Calculated properties

ωB97M-V//ωB97X-D3(BJ) gives gaseous Fe(CO)3(PF3) (name: tricarbonyl(trifluorophosphine)iron) (remark: a ground state's spin is unsure) a ground-state 2S + 1 value of 3.

ωB97M-V//ωB97X-D3(BJ) gives gaseous VH(OEt)3⁺ (rearranged, cation of: triethoxohydridovanadium) a ground-state 2S + 1 value of 3.

ωB97M-V//ωB97X-D3(BJ) predicts that gaseous Co(EtCp)F⁺ (cation of: (ethylcyclopentadienyl)fluorocobalt) (remark: a ground state's spin is unsure; spin-contaminated) has a ground-state 2S + 1 value of 3.

ωB97M-V//ωB97X-D3(BJ) predicts that gaseous PtO(acac)2 (acac: acetylacetonate) has a 2S + 1 of the lowest-energy spin state of 1.

ωB97M-V//ωB97X-D3(BJ) predicts that gaseous CoH(CH3)Cl2 (remark: spin-contaminated; a species has a lower, rearranged form) has a 2S + 1 of the lowest-energy spin state of 2.